DFT results

Heusler Cu2HfAl (Fm-3m) by r2SCAN with spin–orbit coupling (remark: not checked against measurements) -> ρ₀λ product (constant mean free path approximation) 11.8 ×10⁻¹⁶ Ω m²